Calculated properties

According to r2SCAN+rVV10, a substitutional Na impurity at the Ta site (Na_Ta) in 1T-tantalum(IV) sulfide (25% Na doping) has a D(E) averaged from about 0.4 eV below to about 0.4 eV above EF of 0.198 states/eV per atom. At the HSE06 level, cubic SrAu₄In [F4̄3m, cubic] shows a D(E) averaged from about 0.4 eV below to about 0.4 eV above EF of 0.404 states/eV per atom.